tetragonal BaCa₂Ga₂ (space group I4/mmm) | DFT-r2SCAN | mean Bader basin volume (Ba): 33.9 Å³ | mean Bader basin volume (Ca): 18.6 Å³ | mean Bader basin volume (Ga): 46.3 Å³
tetragonal Al₄Sc₅Y (space group P4/mmm) | DFT-r2SCAN | mean Bader basin volume (Y): 25.3 Å³ | mean Bader basin volume (Sc): 15.0 Å³ | mean Bader basin volume (Al): 27.1 Å³